DFT results

oxidative attack of H₂O₂ on the Si–Si bond of Si(SiH₃)₂(OH)–SiH₃ (a cluster representing silicon) in water, 6 further explicit waters, etchant at 1 mol/L, multistep oxidation / ωB97M-V/C-PCM//B3LYP-D4 (remark: this method missed its lab check) / Gibbs free energy of association of the separated reactants into the reactant complex at 25 °C: 22.2 kJ mol⁻¹ / Gibbs energy change at 25 °C on going from the separated reactants to transition state 1 (Si-O formation accompanied by 2 H transfers): 88.3 kJ mol⁻¹ / Gibbs free energy of the intermediate (adduct) relative to the separated reactants at 25 °C: 91.3 kJ mol⁻¹ / G_rel of TS2 (Si–O formation, Si–Si and O–O scission, 2 × H transfer, 25 °C, zero at isolated reactants): 94.7 kJ mol⁻¹ / G_rel of the product complex (25 °C, reference: infinitely separated reactants): -498.9 kJ mol⁻¹
the aqueous oxidation of the Si-Si bond of SiH2(OH)-SiH2PH2 (a cluster model of phosphorus-doped silicon) by H2O2, 3 further explicit waters, etchant at 1 mol/L, multistep oxidation / ωB97M-V/C-PCM//B3LYP-D4 (remark: this method missed its lab check) / Gibbs free energy of association of the separated reactants into the reactant complex at 25 °C: 30.2 kJ mol⁻¹ / ΔG(INT1, adduct) at 25 °C relative to separated reactants: 83.6 kJ mol⁻¹ / Gibbs free energy of TS2 (2 H transfers) relative to the separated reactants at 25 °C: 86.0 kJ mol⁻¹ / ΔG(separated reactants → adduct Int2) at 25 °C: 38.7 kJ mol⁻¹ / Gibbs energy of the third transition state relative to the separated reactants (Si-O forms, Si-Si breaks, O-O breaks and 3 H transfers, 25 °C): 89.0 kJ/mol / G_rel of the product complex (25 °C, reference: infinitely separated reactants): -522.1 kJ mol⁻¹
reaction SiH₂(OH)-SiH₃ + H2O (Si-Si cleavage, aqueous, Si cluster model), 3 further explicit waters, in pure water, direct path with no adduct / PBE0-D3(BJ)/SMD//B3LYP-D4 (remark: this method missed its lab check) / Gibbs free energy of association of the separated reactants into the reactant complex at 25 °C: 8.5 kJ mol⁻¹ / G(TS1) − G(separated reactants) for Si–O formation, Si–Si cleavage and H transfer at 25 °C: 101.2 kJ mol⁻¹ / free energy at 25 °C of the bond-cleaved intermediate with a new group on the centre, relative to the isolated reactants: 76.3 kJ mol⁻¹ / G_rel of the product complex (25 °C, reference: infinitely separated reactants): -75.5 kJ mol⁻¹
the aqueous cleavage of the Si-C bond of Si(OH)F2-CH3 (a cluster model of a low-k organosilicate) by water, 3 further explicit waters, in pure water, associative path / ωB97M-V/SMD//B3LYP-D4 (remark: this method missed its lab check) / Gibbs free energy of association of the separated reactants into the reactant complex at 25 °C: 17.3 kJ mol⁻¹ / G_rel of the 1st TS (forming Si–O bond, 25 °C, zero at separated reactants): 42.3 kJ mol⁻¹ / Gibbs free energy of the intermediate (adduct) relative to the separated reactants at 25 °C: 39.6 kJ mol⁻¹ / Gibbs free energy of TS2 (Si–C bond cleavage with 2 H transfers) relative to the separated reactants at 25 °C: 164.6 kJ mol⁻¹ / G_rel of the product complex (25 °C, reference: infinitely separated reactants): -72.3 kJ mol⁻¹
the aqueous cleavage of the Ge-O bond of Ge(OH)2F-OSiH3 (a cluster model of SiGe's oxide) by H3PO4, 3 further explicit waters, etchant at 1 mol/L, associative path / LC-ωPBE-D3(BJ)/SMD//B3LYP-D4 (remark: this method missed its lab check) / Gibbs free energy of association of the separated reactants into the reactant complex at 25 °C: 16.5 kJ mol⁻¹ / G_rel of the 1st TS (forming Ge–O bond, 25 °C, zero at separated reactants): 25.3 kJ mol⁻¹ / ΔG(INT1, adduct) at 25 °C relative to separated reactants: -0.5 kJ mol⁻¹ / G(TS2) − G(separated reactants) for H transfer at 25 °C: 18.1 kJ mol⁻¹ / ΔG(separated reactants → adduct Int2) at 25 °C: 18.8 kJ mol⁻¹ / Gibbs free energy change from the isolated reactants to transition state 3 (germanium–oxygen bond scission) at 25 °C: 48.5 kJ mol⁻¹
reaction of aqueous HF with Si(GeH₃)₃-H (a cluster model of SiGe) that breaks the Si-H bond, 3 further explicit waters, etchant at 1 mol/L, associative path / PBE0-D3(BJ)/SMD//B3LYP-D4 (remark: this method missed its lab check) / Gibbs free energy of association of the separated reactants into the reactant complex at 25 °C: 27.0 kJ mol⁻¹ / Gibbs free energy of the intermediate (adduct) relative to the separated reactants at 25 °C: 84.9 kJ mol⁻¹ / Gibbs free energy of TS2 (Si–H bond cleavage with H transfer) relative to the separated reactants at 25 °C: 80.6 kJ mol⁻¹ / G_rel of the product complex (25 °C, reference: infinitely separated reactants): -10.1 kJ mol⁻¹
aqueous cleavage of the Ge-H bond of GeH(GeH3)2-H (a cluster model of germanium) by water (helped by H3PO4), 3 further explicit waters, etchant at 1 mol/L, direct path with no adduct / ωB97M-V/C-PCM//B3LYP-D4 (remark: this method missed its lab check; a structure keeps a stray imaginary mode) / Gibbs free energy of association of the separated reactants into the reactant complex at 25 °C: 41.4 kJ mol⁻¹
the aqueous cleavage of the Si-O bond of Si(C3H7)(OH)2-OSiH3 (a cluster model of a low-k film or a silane's monolayer) by acid hydrolysis with H3O⁺, 3 further explicit waters, etchant at 1 mol/L, associative path / LC-ωPBE-D3(BJ)/SMD//B3LYP-D4 (remark: this method missed its lab check; probably too high, as the hydronium must stay beside the bond) / Gibbs free energy of association of the separated reactants into the reactant complex at 25 °C: 33.0 kJ mol⁻¹ / Gibbs free energy of the intermediate (adduct) relative to the separated reactants at 25 °C: 91.1 kJ mol⁻¹ / ΔG‡ of the second TS (Si–O scission with H transfer, 25 °C) measured from the separated reactants: 90.8 kJ mol⁻¹ / G_rel of the product complex (25 °C, reference: infinitely separated reactants): 52.6 kJ mol⁻¹
the aqueous cleavage of the Sn-O bond of Sn(OH)3-OSn(OH)2CH3 (a cluster model of a tin-oxo resist) by HF, 3 further explicit waters, etchant at 1 mol/L, a path on which the metal first binds the new group / PBE0-D3(BJ)/SMD//B3LYP-D4 (remark: this method missed its lab check; includes the metal's uptake of water; the metal may hold too few waters; forms with a further bridge, which can be much lower, were left out) / Gibbs free energy of association of the separated reactants into the reactant complex at 25 °C: -11.7 kJ mol⁻¹ / G_rel of the 1st TS (forming Sn–F bond, 25 °C, zero at separated reactants): -0.9 kJ mol⁻¹ / G(first intermediate) − G(separated reactants) at 25 °C (intermediate with the bond intact and a new non-water group on the metal): -51.4 kJ mol⁻¹ / G(TS2) − G(separated reactants) for H transfer at 25 °C: -29.0 kJ mol⁻¹ / free energy of intermediate 2, with the bond unbroken and a new non-aqua ligand on the metal centre, relative to the isolated reactants at 25 °C: -59.9 kJ mol⁻¹ / G_rel of the product complex (25 °C, reference: infinitely separated reactants): -36.2 kJ mol⁻¹
silicon nitride wet-etch step in which aqueous HF with acetic acid breaks the Si-N bond of the model cluster Si(OH)₃-N(SiH₃)₂, 3 further explicit waters, etchant at 1 mol/L, its parts already together, associative path / PBE0-D3(BJ)/SMD//B3LYP-D4 (remark: this method missed its lab check) / Gibbs free energy of association of the separated reactants into the reactant complex at 25 °C: 8.8 kJ mol⁻¹ / G_rel of the 1st TS (forming Si–F bond, 25 °C, zero at separated reactants): 57.0 kJ mol⁻¹ / ΔG(INT1, adduct) at 25 °C relative to separated reactants: 27.8 kJ mol⁻¹ / Gibbs free energy of TS2 (2 H transfers) relative to the separated reactants at 25 °C: 64.8 kJ mol⁻¹ / ΔG(separated reactants → adduct Int2) at 25 °C: 19.8 kJ mol⁻¹ / Gibbs free energy change from the isolated reactants to transition state 3 (silicon–nitrogen bond scission) at 25 °C: 29.3 kJ mol⁻¹
aqueous cleavage of the Si-O bond of SiF3-OGe(OH)3 (a cluster model of SiGe's oxide) by water (helped by H3PO4), 3 further explicit waters, etchant at 1 mol/L, associative path / r²SCAN-D4/SMD//B3LYP-D4 (remark: this method missed its lab check) / Gibbs free energy of association of the separated reactants into the reactant complex at 25 °C: 18.9 kJ mol⁻¹ / G_rel of the 1st TS (forming Si–O bond, 25 °C, zero at separated reactants): 25.4 kJ mol⁻¹ / ΔG(INT1, adduct) at 25 °C relative to separated reactants: -6.7 kJ mol⁻¹ / G(TS2) − ΣG(isolated reactants) for the Si–O bond-forming step at 25 °C: 25.6 kJ mol⁻¹ / ΔG(separated reactants → adduct Int2) at 25 °C: 11.8 kJ mol⁻¹ / ΔG(isolated reactants → TS3) at 25 °C with Si-O bond breaking and H transfer in TS3: 35.2 kJ mol⁻¹
aqueous cleavage of the Si-H bond of Si(SiH3)(PH2)(OH)-H (a cluster model of silicon with phosphorus) by HF, 3 further explicit waters, etchant at 1 mol/L, associative path / LC-ωPBE-D3(BJ)/SMD//B3LYP-D4 (remark: this method missed its lab check) / Gibbs free energy of association of the separated reactants into the reactant complex at 25 °C: 23.7 kJ mol⁻¹ / Gibbs free energy of the intermediate (adduct) relative to the separated reactants at 25 °C: 57.2 kJ mol⁻¹ / Gibbs free energy of TS2 (Si–H bond cleavage with H transfer) relative to the separated reactants at 25 °C: 68.3 kJ mol⁻¹ / G_rel of the product complex (25 °C, reference: infinitely separated reactants): -70.2 kJ mol⁻¹
aqueous Si-N acid hydrolysis of Si(NH₂)₂(OH)-NH₂ (SiN cluster model) with H₃O⁺, 3 further explicit waters, etchant at 1 mol/L, associative path / LC-ωPBE-D3(BJ)/SMD//B3LYP-D4 (remark: this method missed its lab check) / Gibbs free energy of association of the separated reactants into the reactant complex at 25 °C: -21.9 kJ mol⁻¹ / G_rel of the 1st TS (forming Si–O bond, 25 °C, zero at separated reactants): 0.2 kJ mol⁻¹ / Gibbs free energy of TS2 (3 H transfers) relative to the separated reactants at 25 °C: -8.0 kJ mol⁻¹ / ΔG(separated reactants → adduct Int2) at 25 °C: -85.7 kJ mol⁻¹ / Gibbs free energy change from the isolated reactants to transition state 3 (silicon–nitrogen bond scission) at 25 °C: -47.0 kJ mol⁻¹ / G_rel of the product complex (25 °C, reference: infinitely separated reactants): -127.6 kJ mol⁻¹
cleavage of the Ga–P bond by aqueous HF₂⁻ in the Ga(OH)₂(H₂O)-PH₂ cluster model of GaP, 3 further explicit waters, etchant at 1 mol/L, a path on which the metal first binds the new group / ωB97M-V/C-PCM//B3LYP-D4 (remark: this method missed its lab check; includes the metal's uptake of water; the metal may hold too few waters) / Gibbs free energy of association of the separated reactants into the reactant complex at 25 °C: -11.6 kJ mol⁻¹ / ΔG‡(TS1) vs. separated reactants (Ga–F formation + H transfer, 25 °C): 14.6 kJ mol⁻¹ / G(first intermediate) − G(separated reactants) at 25 °C (intermediate with the bond intact and a new non-water group on the metal): -27.5 kJ mol⁻¹ / G(TS2) − G(separated reactants) for H transfer at 25 °C: 28.9 kJ mol⁻¹ / free energy of intermediate 2, with the bond unbroken and a new non-aqua ligand on the metal centre, relative to the isolated reactants at 25 °C: -13.1 kJ mol⁻¹ / G_rel of the product complex (25 °C, reference: infinitely separated reactants): -56.4 kJ mol⁻¹
the aqueous cleavage of the Si-Si bond of Si(OH)-Si across the dimer of a nine-atom cage cut from Si(100) and capped with H (a cluster model of silicon) by water, 3 further explicit waters, in pure water, direct path with no adduct / ωB97M-V/SMD//B3LYP-D4 (remark: this method missed its lab check) / Gibbs free energy of association of the separated reactants into the reactant complex at 25 °C: 10.6 kJ mol⁻¹ / G(TS1) − G(separated reactants) for Si–O formation, Si–Si cleavage and H transfer at 25 °C: 77.8 kJ mol⁻¹ / free energy at 25 °C of the bond-cleaved intermediate with a new group on the centre, relative to the isolated reactants: 58.0 kJ mol⁻¹ / Gibbs free energy of TS2 (2 H transfers) relative to the separated reactants at 25 °C: 66.9 kJ mol⁻¹ / G_rel of the product complex (25 °C, reference: infinitely separated reactants): -78.4 kJ mol⁻¹
Si-Ge bond oxidation in an aqueous medium with H₂O₂ as the oxidizing agent (SiGe represented by a Si(GeH₃)₃-GeH₃ cluster), 3 further explicit waters, etchant at 1 mol/L, multistep oxidation / PBE0-D3(BJ)/SMD//B3LYP-D4 (remark: this method missed its lab check) / Gibbs free energy of association of the separated reactants into the reactant complex at 25 °C: 29.3 kJ mol⁻¹ / Gibbs energy change at 25 °C on going from the separated reactants to transition state 1 (Si-O formation accompanied by 2 H transfers): 106.6 kJ mol⁻¹ / Gibbs free energy of the intermediate (adduct) relative to the separated reactants at 25 °C: 107.0 kJ mol⁻¹ / relative Gibbs energy of TS2 at 25 °C (forming Ge–O, breaking Si–Ge and O–O, separated reactants = 0): 128.7 kJ mol⁻¹ / G_rel of the product complex (25 °C, reference: infinitely separated reactants): -361.9 kJ mol⁻¹